Relaxed structures from a DFT study of these cases:
- O on N's site with added H near the interface of Si3N4 on the polar faces of GaN
- O on N's site near the interface of Si3N4 on the polar faces of GaN

They can include metastable forms and reference structures, such as a clean host or a free molecule. Learned potentials proposed many of the starting structures, and made any amorphous part.

A periodic cell (Ga75H22N145OSi50), relaxed in r2SCAN:
293
Lattice="11.4786 0 0 -0.4415 11.4701 0 -0.2932 -0.2245 23.9293" pbc="T T T"
H 7.25 10.328 0.021
N 10.165 1.243 0.441
N 0.023 6.64 0.51
N 9.193 4.41 0.675
N 6.153 4.979 0.734
N 1.688 0.454 0.822
N 6.997 1.98 0.792
N 3.841 2.729 0.831
N 0.771 3.58 0.829
N 2.176 8.899 0.786
N 10.542 9.65 0.771
N 4.308 11.109 0.78
N 3.065 5.801 0.897
N 8.306 7.367 0.92
N 5.279 8.12 0.851
N 7.424 10.422 1.011
Ga 8.742 2.51 1.25
Ga 4.796 6.289 1.319
Ga 1.768 7.075 1.286
Ga 10.139 7.854 1.334
Ga 9.24 10.989 1.313
Ga 6.533 0.292 1.445
Ga 0.407 1.695 1.36
Ga 5.692 3.182 1.404
Ga 10.959 4.885 1.412
Ga 7.859 5.567 1.447
Ga 0.842 10.208 1.373
Ga 3.37 0.918 1.453
Ga 2.587 4.095 1.462
Ga 7.01 8.633 1.55
Ga 3.918 9.357 1.479
N 1.649 7.158 3.248
N 0.364 1.765 3.33
N 8.799 2.516 3.268
N 10.981 4.842 3.332
N 4.898 6.349 3.28
N 10.102 7.864 3.299
N 0.81 10.153 3.346
N 9.225 10.955 3.29
N 6.535 0.214 3.398
N 3.469 0.967 3.4
N 5.65 3.271 3.364
N 2.587 4.059 3.418
N 7.895 5.555 3.368
N 3.911 9.374 3.412
N 7.008 8.633 3.467
Ga 3.058 5.93 3.767
Ga 1.677 0.472 3.994
Ga 10.1 1.254 3.99
Ga 7.014 2.015 3.964
Ga 0.824 3.529 4.024
Ga 9.23 4.274 3.983
Ga 6.117 5.037 3.987
Ga -0.045 6.615 3.987
Ga 8.36 7.339 4
Ga 5.234 8.094 3.983
Ga 2.105 8.885 4.011
Ga 10.532 9.661 3.967
Ga 7.464 10.454 3.996
Ga 4.344 11.182 4.046
Ga 3.893 2.758 4.054
N 3.22 6.493 5.611
N 7.006 2.002 5.935
N 9.229 4.283 5.935
N 6.117 5.044 5.937
N -0.042 6.585 5.94
N 8.347 7.341 5.947
N 10.513 9.647 5.931
N 7.452 10.431 5.949
N 1.67 0.474 5.966
N 10.066 1.208 5.951
N 3.917 2.648 5.988
N 0.761 3.446 5.962
H 2.952 5.491 5.978
O 5.33 8.174 5.979
N 2.091 8.988 5.961
N 4.366 11.129 5.988
Ga 6.56 0.224 6.603
Ga 3.442 0.921 6.634
Ga 0.344 1.712 6.641
Ga 8.765 2.498 6.587
Ga 5.642 3.237 6.599
Ga 11.017 4.778 6.598
Ga 7.896 5.542 6.56
Ga 4.825 6.292 6.598
Ga 1.7 7.19 6.571
Ga 10.121 7.869 6.592
Ga 7.112 8.669 6.597
Ga 3.841 9.411 6.615
Ga 0.769 10.2 6.636
Ga 9.211 10.916 6.612
Ga 2.555 3.92 6.726
N 8.756 2.481 8.542
N 7.873 5.548 8.495
N 4.787 6.275 8.517
N 1.722 7.069 8.508
N 10.11 7.883 8.543
N 6.994 8.61 8.512
N 3.897 9.323 8.532
N 6.544 0.179 8.563
N 3.444 0.916 8.592
N 0.367 1.688 8.617
N 5.655 3.216 8.553
N 10.994 4.766 8.555
N 0.809 10.133 8.607
N 9.205 10.884 8.572
N 2.547 3.898 8.71
Ga 9.204 4.285 9.129
Ga -0.048 6.575 9.133
Ga 8.339 7.33 9.121
Ga 5.232 8.058 9.143
Ga 10.071 1.201 9.21
Ga 6.992 1.967 9.193
Ga 6.124 4.992 9.157
Ga 2.992 5.731 9.158
Ga 2.127 8.834 9.224
Ga 7.439 10.386 9.198
Ga 4.322 11.112 9.186
Ga 1.7 0.424 9.312
Ga 3.905 2.686 9.274
Ga 0.797 3.459 9.307
Ga 10.54 9.659 9.291
N 8.343 7.358 11.032
N 10.055 1.218 11.148
N 9.19 4.324 11.054
N 6.136 4.966 11.106
N 3.002 5.775 11.124
N -0.059 6.614 11.054
N 5.245 8.023 11.07
N 4.277 11.063 11.12
N 6.995 1.94 11.161
N 3.912 2.714 11.222
N 2.146 8.81 11.178
N 7.426 10.371 11.159
N 1.718 0.408 11.298
N 0.8 3.494 11.302
N 10.55 9.723 11.321
Ga 6.476 0.135 11.719
Ga 8.773 2.547 11.704
Ga 10.949 4.852 11.668
Ga 7.864 5.605 11.717
Ga 4.785 6.226 11.699
Ga 10.093 7.877 11.73
Ga 6.996 8.565 11.703
Ga 5.678 3.198 11.796
Ga 1.679 7.022 11.81
Ga 3.931 9.255 11.756
Ga 3.495 0.931 11.896
Ga 0.336 1.677 11.894
Ga 2.6 4.024 11.92
Ga 9.122 10.977 11.881
Ga 0.926 10.078 12.017
H 0.166 1.45 13.424
N 6.102 -0.034 13.548
H 3.803 1.086 13.483
N 8.944 2.936 13.555
N 10.784 5.191 13.595
N 8.076 5.761 13.634
N 5.01 6.083 13.596
N 9.994 7.806 13.627
N 6.981 8.264 13.59
N 1.4 7.107 13.735
N 4.058 8.659 13.742
N 2.95 4.258 13.797
N 9.024 -0.028 13.937
N 5.583 3.118 13.877
H -0.021 4.524 14.005
N 1.567 9.793 13.96
H 6.551 3.363 14.114
Si 9.143 4.558 14.087
Si 8.399 7.404 14.148
H 4.264 9.597 14.123
Si 5.495 7.588 14.192
Si -0.22 6.824 14.264
H 0.442 2.638 14.449
Si 4.555 4.63 14.354
Si 2.382 8.313 14.48
H 9.323 10.947 14.486
Si 5.581 1.301 14.567
Si 6.958 11.154 14.62
Si 8.829 1.695 14.712
N 0.548 3.379 15.148
N 7.248 1.351 15.274
Si 2.172 3.886 15.262
Si 0.895 10.579 15.251
N 1.521 0.786 15.502
N 10.67 10.626 15.677
N 3.365 2.718 15.846
N 9.197 4.31 15.754
N 4.651 0.432 15.905
N 10.092 1.817 15.911
N 5.694 7.627 15.903
N 8.469 7.845 15.854
N 6.587 10.152 15.927
N -0.386 6.778 16.013
N 4.709 4.815 16.084
Si 10.611 3.442 16.171
N 2.804 8.023 16.168
Si -0.104 0.787 16.277
Si 3.019 1.156 16.279
H 9.044 5.1 16.366
N 1.952 5.237 16.392
Si 7.037 8.568 16.441
Si 9.806 7.572 16.895
Si 4.375 7.907 16.898
N 1.29 10.011 16.895
Si 5.27 10.843 16.917
Si 4.537 3.323 16.976
H 6.418 2.038 17.052
Si 0.501 5.737 17.148
Si 3.447 5.375 17.197
Si -0.362 10.182 17.298
N 4.249 9.555 17.53
N 11.075 4.194 17.608
Si 2.512 9.15 17.601
N 5.694 2.34 17.711
H 6.812 6.031 17.829
N 2.59 1.333 17.926
N 10.303 8.902 17.939
N -0.143 0.3 18.002
N 9.398 6.422 18.084
N 4.064 6.679 18.098
N 6.855 0.101 18.169
N 3.496 3.984 18.193
N 7.087 8.749 18.153
H 2.042 0.593 18.339
H 8.751 2.122 18.636
N 0.607 6.734 18.583
Si 7.926 5.976 18.787
Si 2.668 2.714 18.93
Si 7.373 10.343 18.879
Si 10.064 3.871 19.046
Si 5.915 1.256 19.143
N 9.645 2.19 19.118
N 8.357 4.408 19.322
N 2.11 8.837 19.336
Si 10.364 0.67 19.417
Si 10.568 6.499 19.368
N 8.979 10.658 19.503
Si 10.111 9.283 19.642
Si 6.501 8.11 19.718
Si 4.279 6.26 19.82
N 4.976 -0.081 19.948
Si 1.608 7.254 19.936
N 1.294 3.013 19.957
N 3.809 2.287 20.116
N 10.929 4.964 20.07
N 5.433 4.885 20.156
N 7.497 6.843 20.242
N 2.567 5.845 20.267
N 9.897 7.758 20.314
N 4.894 7.908 20.272
N 6.64 9.739 20.317
N 6.4 2.455 20.358
Si 7.121 4.015 20.422
N 2.143 0.307 20.509
Si 1.126 4.64 20.604
N -0.027 9.876 20.596
Si 1.719 10.052 20.583
Si 4.897 3.353 20.743
Si 3.776 0.729 20.792
Si 4.781 9.724 20.803
N 10.991 0.924 21.134
Si 1.131 1.588 21.052
H -0.387 10.691 21.111
N 0.704 7.358 21.548
Si 8.691 7.357 21.463
H 0.168 8.225 21.508
N 3.139 9.868 21.679
Si 7.263 10.082 21.915
N 8.369 0.273 22.149
N 7.375 4.279 22.157
N 0.777 4.826 22.313
N 9.542 6.013 22.345
N 8.202 8.73 22.318
N 4.522 3.631 22.401
N 5.532 10.139 22.405
H 7.569 0.812 22.502
N 4.081 0.936 22.468
Si 9.808 1.252 22.498
N 1.68 2.3 22.53
N 10.129 3.027 22.512
H 5.513 6.108 22.542
Si -0.17 6.231 22.627
Si 8.976 4.385 22.826
Si 5.805 4.708 22.917
Si 3.432 2.405 23.038
Si 0.386 3.35 23.037
Si 4.055 10.829 22.958
H 1.956 8.714 23.695
H 10.177 9.411 23.679
H 7.955 7.304 23.838
H 5.039 8.007 23.765

A periodic cell (Ga75H22N145OSi50, charge +2), relaxed in r2SCAN:
293
Lattice="11.4786 0 0 -0.4415 11.4701 0 -0.2932 -0.2245 23.9293" pbc="T T T"
H 7.251 10.288 0.05
N 10.165 1.241 0.434
N 0.029 6.629 0.545
N 9.186 4.405 0.679
N 1.687 0.429 0.844
N 6.995 1.986 0.797
N 3.833 2.714 0.832
N 0.759 3.568 0.827
N 6.127 4.988 0.753
N 2.169 8.856 0.828
N 10.537 9.633 0.776
N 4.303 11.093 0.784
N 3.049 5.776 0.866
N 5.273 8.083 0.928
N 8.296 7.36 0.95
N 7.421 10.416 1.042
Ga 8.748 2.504 1.219
Ga 0.41 1.687 1.332
Ga 1.776 7.028 1.347
Ga 10.139 7.833 1.329
Ga 9.249 10.991 1.266
Ga 6.516 0.295 1.397
Ga 3.372 0.906 1.438
Ga 5.678 3.183 1.375
Ga 2.574 4.079 1.444
Ga 10.951 4.876 1.404
Ga 7.843 5.545 1.436
Ga 4.747 6.247 1.381
Ga 0.839 10.181 1.369
Ga 7.01 8.634 1.55
Ga 3.909 9.347 1.479
N 0.388 1.752 3.32
N 8.802 2.487 3.26
N 5.629 3.275 3.348
N 10.966 4.829 3.333
N 1.688 7.087 3.344
N 10.099 7.84 3.306
N 9.276 10.972 3.271
N 6.507 0.248 3.374
N 3.479 0.938 3.398
N 2.563 3.989 3.393
N 7.872 5.489 3.364
N 4.776 6.267 3.383
N 3.903 9.361 3.423
N 0.806 10.119 3.353
N 6.936 8.394 3.481
Ga 6.994 2.072 3.939
Ga 1.687 0.445 3.977
Ga 10.154 1.292 3.986
Ga 3.889 2.728 4.018
Ga 0.807 3.514 3.992
Ga 9.225 4.24 3.975
Ga 6.095 5.017 4.011
Ga 2.987 5.777 3.967
Ga -0.048 6.591 4.009
Ga 8.413 7.207 4.012
Ga 5.109 8.004 3.991
Ga 2.095 8.856 4.011
Ga 10.535 9.631 3.977
Ga 7.578 10.878 4.048
Ga 4.337 11.161 4.054
H 7.115 9.073 4.214
N 10.093 1.219 5.945
N 7.008 1.987 5.914
N 0.807 3.507 5.947
N 9.213 4.27 5.926
N 3.017 5.808 5.936
N 8.335 7.333 5.942
N 10.525 9.638 5.931
N 7.449 10.419 5.912
N 1.688 0.449 5.952
N 3.902 2.74 5.969
N 6.115 5.039 5.951
N -0.07 6.577 5.955
O 5.224 8.092 5.969
N 2.133 8.862 5.96
N 4.351 11.147 5.991
Ga 6.543 0.228 6.622
Ga 3.435 0.972 6.628
Ga 0.386 1.73 6.633
Ga 8.765 2.492 6.594
Ga 5.669 3.233 6.6
Ga 2.567 4.009 6.608
Ga 10.979 4.781 6.598
Ga 7.887 5.533 6.58
Ga 4.754 6.203 6.632
Ga 1.7 7.076 6.606
Ga 10.115 7.869 6.612
Ga 7.08 8.633 6.602
Ga 3.827 9.425 6.643
Ga 0.803 10.152 6.629
Ga 9.248 10.915 6.631
N 8.758 2.492 8.534
N 5.666 3.235 8.538
N 10.992 4.786 8.54
N 7.878 5.562 8.5
N 4.789 6.292 8.535
N 1.715 7.084 8.534
N 10.105 7.902 8.547
N 6.988 8.629 8.496
N 3.896 9.348 8.54
N 6.549 0.192 8.556
N 3.447 0.96 8.571
N 0.389 1.723 8.593
N 2.578 4.015 8.555
N 0.816 10.141 8.587
N 9.211 10.903 8.567
Ga 9.209 4.295 9.141
Ga 8.339 7.344 9.134
Ga 10.087 1.228 9.209
Ga 6.995 1.983 9.204
Ga 3.896 2.746 9.23
Ga 6.133 5.008 9.176
Ga 3.002 5.794 9.216
Ga -0.058 6.593 9.151
Ga 5.23 8.079 9.157
Ga 2.125 8.851 9.241
Ga 7.445 10.405 9.209
Ga 4.317 11.143 9.195
Ga 1.705 0.437 9.294
Ga 0.832 3.51 9.255
Ga 10.547 9.675 9.305
N 8.34 7.376 11.033
N 10.06 1.237 11.137
N 9.197 4.338 11.053
N 6.139 4.98 11.11
N 3.007 5.798 11.146
N -0.06 6.631 11.059
N 5.246 8.044 11.072
N 4.277 11.087 11.114
N 6.992 1.959 11.156
N 3.896 2.75 11.172
N 0.828 3.522 11.24
N 2.149 8.828 11.18
N 7.428 10.391 11.156
N 1.712 0.42 11.258
N 10.552 9.739 11.317
Ga 6.474 0.156 11.729
Ga 8.774 2.562 11.709
Ga 10.96 4.863 11.668
Ga 7.87 5.62 11.729
Ga 4.796 6.247 11.719
Ga 10.092 7.893 11.743
Ga 6.998 8.584 11.716
Ga 5.664 3.21 11.793
Ga 1.674 7.045 11.829
Ga 3.932 9.279 11.771
Ga 3.48 0.957 11.876
Ga 0.351 1.705 11.86
Ga 2.604 4.045 11.938
Ga 9.126 10.999 11.893
Ga 0.93 10.099 12.026
H 3.705 1.094 13.444
H 0.211 1.505 13.393
N 6.106 -0.002 13.554
N 8.947 2.946 13.552
N 10.795 5.195 13.59
N 8.083 5.772 13.635
N 5.017 6.097 13.604
N 9.999 7.816 13.632
N 6.985 8.278 13.594
N 1.404 7.12 13.741
N 4.063 8.678 13.743
N 2.956 4.271 13.802
N 9.034 -0.019 13.929
N 5.585 3.126 13.869
H -0.014 4.529 14.014
N 1.568 9.808 13.954
H 6.558 3.379 14.087
Si 9.151 4.568 14.09
H 4.266 9.612 14.134
Si 8.403 7.416 14.157
Si 5.499 7.604 14.203
Si -0.216 6.831 14.273
Si 4.561 4.643 14.365
H 0.453 2.652 14.46
Si 2.385 8.328 14.487
H 9.333 10.956 14.486
Si 5.621 1.326 14.599
Si 6.968 11.161 14.622
Si 8.846 1.708 14.716
N 0.554 3.397 15.152
N 7.272 1.361 15.288
Si 2.179 3.899 15.273
Si 0.897 10.592 15.251
N 1.526 0.799 15.503
N 10.672 10.638 15.673
N 3.375 2.732 15.849
N 9.205 4.32 15.754
N 4.665 0.454 15.906
N 10.105 1.83 15.909
N 5.697 7.64 15.91
N 8.471 7.852 15.859
N 6.594 10.163 15.93
N -0.384 6.782 16.018
N 4.716 4.826 16.092
Si 10.618 3.454 16.179
N 2.808 8.035 16.17
Si -0.096 0.797 16.281
Si 3.025 1.17 16.279
H 9.04 5.106 16.369
N 1.957 5.249 16.4
Si 7.042 8.578 16.449
Si 9.808 7.577 16.902
Si 4.378 7.92 16.906
N 1.29 10.019 16.891
Si 5.275 10.854 16.922
Si 4.545 3.334 16.987
H 6.435 2.058 17.077
Si 3.452 5.386 17.206
Si 0.505 5.745 17.157
Si -0.362 10.187 17.295
N 4.251 9.57 17.534
N 11.078 4.203 17.619
Si 2.513 9.163 17.603
N 5.702 2.353 17.728
H 6.806 6.04 17.848
N 2.598 1.342 17.928
N 10.306 8.907 17.943
N -0.14 0.306 18.002
N 9.397 6.428 18.093
N 4.067 6.691 18.106
N 6.859 0.108 18.177
N 3.502 3.994 18.203
N 7.088 8.756 18.16
H 2.046 0.602 18.336
H 8.75 2.131 18.634
N 0.605 6.741 18.594
Si 7.927 5.984 18.799
Si 2.671 2.723 18.934
Si 7.376 10.349 18.885
N 9.642 2.197 19.121
Si 10.063 3.879 19.054
Si 5.923 1.262 19.154
N 8.356 4.418 19.339
N 2.111 8.845 19.339
Si 10.362 0.676 19.408
Si 10.565 6.506 19.376
N 8.982 10.663 19.508
Si 10.114 9.289 19.645
Si 6.502 8.114 19.722
Si 4.276 6.27 19.827
Si 1.608 7.263 19.941
N 4.984 -0.076 19.963
N 1.296 3.021 19.963
N 3.804 2.295 20.131
N 10.926 4.971 20.084
N 5.43 4.895 20.18
N 2.566 5.853 20.276
N 7.499 6.853 20.258
N 9.899 7.766 20.326
N 4.895 7.916 20.28
N 6.643 9.743 20.326
N 6.399 2.462 20.377
Si 7.114 4.028 20.431
N 2.145 0.31 20.512
Si 1.128 4.65 20.605
N -0.026 9.88 20.605
Si 1.717 10.055 20.584
Si 3.777 0.733 20.794
Si 4.895 3.359 20.753
Si 4.783 9.722 20.806
Si 1.131 1.591 21.045
N 10.989 0.932 21.13
H -0.387 10.694 21.118
Si 8.691 7.37 21.474
H 0.166 8.233 21.524
N 0.707 7.368 21.569
N 3.138 9.863 21.687
Si 7.26 10.083 21.921
N 8.364 0.276 22.15
N 7.362 4.299 22.174
N 0.778 4.828 22.322
H 7.553 0.837 22.435
N 4.515 3.634 22.416
N 9.545 6.027 22.374
N 8.2 8.736 22.351
N 5.534 10.134 22.423
N 4.076 0.932 22.478
Si 9.804 1.26 22.467
N 1.67 2.292 22.538
N 10.117 3.032 22.515
H 5.489 6.133 22.567
Si -0.162 6.235 22.634
Si 8.969 4.396 22.822
Si 5.784 4.729 22.918
Si 4.046 10.818 22.947
Si 3.422 2.402 23.032
Si 0.378 3.35 23.028
H 1.936 8.632 23.734
H 10.174 9.382 23.683
H 5.029 7.921 23.836
H 7.946 7.3 23.866

A periodic cell (Ga75H22N145OSi50, charge +2), relaxed in r2SCAN:
293
Lattice="11.4786 0 0 -0.4415 11.4701 0 -0.2932 -0.2245 23.9293" pbc="T T T"
H 7.226 10.297 0.03
N 10.154 1.238 0.443
N 0.028 6.632 0.548
N 9.181 4.408 0.688
N 1.679 0.439 0.847
N 6.989 1.977 0.805
N 3.834 2.72 0.838
N 0.757 3.57 0.836
N 6.128 4.99 0.765
N 2.16 8.863 0.828
N 10.531 9.638 0.777
N 4.297 11.098 0.784
N 3.053 5.781 0.889
N 8.298 7.362 0.936
N 5.261 8.087 0.91
N 7.41 10.409 1.018
Ga 8.739 2.504 1.233
Ga 0.394 1.686 1.347
Ga 10.133 7.842 1.335
Ga 9.228 10.981 1.295
Ga 6.519 0.284 1.428
Ga 3.367 0.911 1.441
Ga 5.683 3.181 1.393
Ga 10.948 4.879 1.409
Ga 7.845 5.562 1.449
Ga 4.753 6.262 1.393
Ga 1.773 7.035 1.351
Ga 0.83 10.189 1.368
Ga 2.574 4.082 1.453
Ga 3.905 9.351 1.476
Ga 7.001 8.623 1.556
N 0.349 1.746 3.333
N 8.792 2.509 3.266
N 10.963 4.836 3.337
N 1.683 7.096 3.348
N 10.097 7.851 3.313
N 9.214 10.942 3.288
N 6.523 0.209 3.392
N 3.466 0.956 3.401
N 5.646 3.272 3.365
N 2.563 4.005 3.405
N 7.872 5.555 3.383
N 4.81 6.322 3.398
N 3.898 9.372 3.42
N 0.803 10.129 3.354
N 6.992 8.621 3.488
Ga 7.008 2.01 3.935
Ga 1.673 0.457 3.969
Ga 10.088 1.242 3.975
Ga 3.895 2.741 4.014
Ga 0.796 3.511 3.984
Ga 9.212 4.266 3.967
Ga 6.104 5.03 4.004
Ga 3.008 5.807 3.953
Ga -0.059 6.601 4.001
Ga 8.353 7.333 3.999
Ga 5.212 8.091 3.957
Ga 2.099 8.867 3.998
Ga 10.521 9.653 3.958
Ga 7.452 10.458 3.975
Ga 4.338 11.177 4.034
N 10.087 1.221 5.948
N 7 2.002 5.918
N 0.806 3.512 5.948
N 9.214 4.276 5.929
N 3.021 5.819 5.933
N 10.513 9.645 5.932
N 7.434 10.437 5.937
N 1.682 0.458 5.953
N 3.901 2.753 5.972
N 6.118 5.055 5.96
N -0.071 6.581 5.958
N 8.32 7.353 5.97
O 5.205 8.11 5.97
N 2.116 8.874 5.954
N 4.341 11.165 5.986
Ga 7.044 8.67 6.515
Ga 6.548 0.238 6.592
Ga 3.43 0.984 6.614
Ga 0.374 1.733 6.615
Ga 8.759 2.488 6.568
Ga 5.67 3.247 6.587
Ga 2.567 4.02 6.591
Ga 10.98 4.783 6.582
Ga 7.893 5.545 6.55
Ga 4.757 6.229 6.607
Ga 1.705 7.087 6.581
Ga 10.111 7.877 6.582
Ga 3.807 9.448 6.617
Ga 0.785 10.163 6.615
Ga 9.213 10.919 6.601
N 6.77 8.801 8.428
N 8.754 2.457 8.524
N 5.663 3.265 8.538
N 2.578 4.024 8.55
N 11 4.783 8.542
N 7.905 5.512 8.496
N 4.801 6.311 8.528
N 1.761 7.096 8.522
N 10.184 7.891 8.541
N 3.828 9.395 8.527
N 6.519 0.232 8.551
N 3.433 0.981 8.568
N 0.381 1.725 8.59
N 0.788 10.155 8.586
N 9.197 10.888 8.564
H 7.309 8.063 8.856
Ga 9.24 4.201 9.136
Ga 0.047 6.566 9.147
Ga 10.091 1.207 9.202
Ga 6.977 2.002 9.197
Ga 3.895 2.757 9.222
Ga 6.13 5.025 9.181
Ga 3.022 5.787 9.208
Ga 5.084 8.11 9.161
Ga 2.091 8.878 9.239
Ga 7.423 10.491 9.211
Ga 4.3 11.171 9.187
Ga 1.699 0.447 9.285
Ga 0.844 3.499 9.251
Ga 8.752 6.978 9.289
Ga 10.537 9.692 9.315
N 10.058 1.236 11.135
N 9.198 4.341 11.051
N 6.137 4.988 11.116
N 3.008 5.8 11.142
N -0.055 6.631 11.058
N 8.363 7.358 11.054
N 5.235 8.051 11.065
N 4.273 11.095 11.112
N 6.991 1.966 11.156
N 3.894 2.757 11.169
N 0.829 3.523 11.239
N 2.143 8.833 11.182
N 7.425 10.395 11.154
N 1.71 0.424 11.255
N 10.55 9.747 11.328
Ga 6.466 0.164 11.732
Ga 8.773 2.557 11.714
Ga 10.967 4.859 11.675
Ga 4.79 6.252 11.724
Ga 6.989 8.59 11.695
Ga 5.658 3.21 11.796
Ga 7.852 5.591 11.772
Ga 1.685 7.05 11.836
Ga 10.13 7.913 11.781
Ga 3.925 9.295 11.781
Ga 3.475 0.966 11.875
Ga 0.349 1.705 11.861
Ga 2.605 4.047 11.94
Ga 9.121 11.006 11.905
Ga 0.937 10.112 12.035
H 3.698 1.1 13.442
H 0.208 1.504 13.393
N 6.107 0.005 13.556
N 8.953 2.948 13.554
N 10.801 5.194 13.595
N 5.019 6.101 13.604
N 10.006 7.813 13.65
N 6.992 8.266 13.571
N 8.089 5.767 13.655
N 1.408 7.123 13.744
N 4.066 8.685 13.743
N 2.956 4.278 13.802
N 9.037 -0.018 13.931
N 5.585 3.13 13.869
H -0.009 4.525 14.021
N 1.569 9.811 13.957
H 6.557 3.383 14.09
Si 9.162 4.564 14.104
H 4.269 9.616 14.141
Si 8.406 7.417 14.166
Si 5.502 7.608 14.202
Si -0.206 6.826 14.288
Si 4.56 4.647 14.368
H 0.459 2.647 14.468
Si 2.388 8.333 14.493
H 9.335 10.959 14.492
Si 5.622 1.331 14.607
Si 6.969 11.168 14.626
Si 8.851 1.712 14.722
N 0.557 3.399 15.154
N 7.275 1.368 15.288
Si 2.181 3.903 15.277
Si 0.899 10.594 15.257
N 1.528 0.801 15.505
N 10.674 10.638 15.677
N 3.378 2.735 15.847
N 9.211 4.315 15.764
N 4.667 0.457 15.907
N 10.111 1.829 15.91
N 5.701 7.647 15.905
N 8.472 7.856 15.861
N 6.595 10.166 15.927
N -0.383 6.78 16.025
N 4.717 4.83 16.092
Si 10.626 3.451 16.19
N 2.812 8.037 16.169
Si -0.093 0.795 16.29
Si 3.026 1.174 16.283
H 9.042 5.098 16.383
N 1.958 5.254 16.399
Si 7.044 8.584 16.456
Si 9.809 7.578 16.909
Si 4.382 7.922 16.907
N 1.293 10.017 16.892
Si 5.278 10.859 16.929
Si 4.545 3.338 16.99
H 6.441 2.067 17.084
Si 3.452 5.391 17.209
Si 0.508 5.744 17.168
Si -0.36 10.187 17.301
N 4.253 9.572 17.531
N 11.085 4.203 17.626
Si 2.515 9.164 17.611
N 5.702 2.358 17.729
H 6.813 6.038 17.846
N 2.595 1.349 17.928
N 10.305 8.908 17.945
N -0.138 0.306 18.006
N 9.399 6.426 18.094
N 4.07 6.695 18.105
N 6.858 0.113 18.177
N 3.499 3.998 18.201
N 7.089 8.761 18.162
H 2.052 0.606 18.342
N 0.608 6.744 18.597
H 8.742 2.135 18.665
Si 7.928 5.983 18.804
Si 2.673 2.727 18.939
Si 7.376 10.355 18.89
N 9.648 2.198 19.121
Si 10.066 3.879 19.064
Si 5.918 1.267 19.16
N 8.36 4.418 19.345
N 2.112 8.847 19.341
Si 10.365 0.677 19.419
Si 10.568 6.506 19.381
N 8.983 10.665 19.508
Si 6.504 8.118 19.728
Si 10.114 9.291 19.651
Si 4.28 6.272 19.833
Si 1.61 7.265 19.948
N 4.981 -0.074 19.96
N 1.3 3.024 19.969
N 3.815 2.295 20.124
N 10.931 4.973 20.087
N 5.432 4.897 20.176
N 2.569 5.856 20.278
N 7.5 6.854 20.257
N 9.9 7.766 20.326
N 4.896 7.919 20.28
N 6.643 9.748 20.327
N 6.403 2.466 20.379
Si 7.117 4.03 20.44
N 2.144 0.315 20.511
Si 1.131 4.651 20.616
N -0.026 9.884 20.605
Si 1.718 10.061 20.588
Si 3.777 0.736 20.797
Si 4.898 3.362 20.759
Si 4.782 9.728 20.81
N 10.99 0.933 21.137
Si 1.132 1.594 21.055
H -0.386 10.696 21.122
Si 8.694 7.37 21.477
H 0.168 8.234 21.528
N 0.708 7.369 21.57
N 3.138 9.871 21.686
Si 7.262 10.089 21.924
N 8.363 0.282 22.147
N 7.362 4.301 22.181
N 0.779 4.83 22.329
N 8.204 8.74 22.34
N 4.515 3.638 22.419
N 9.547 6.026 22.373
N 5.532 10.14 22.418
H 7.555 0.834 22.457
N 4.077 0.938 22.477
Si 9.802 1.26 22.486
N 1.673 2.297 22.543
N 10.118 3.034 22.523
H 5.491 6.13 22.571
Si -0.163 6.237 22.643
Si 8.969 4.397 22.834
Si 5.785 4.729 22.934
Si 3.425 2.407 23.04
Si 0.378 3.352 23.039
Si 4.049 10.825 22.954
H 1.928 8.637 23.735
H 10.161 9.391 23.685
H 5.015 7.924 23.818
H 7.949 7.303 23.853
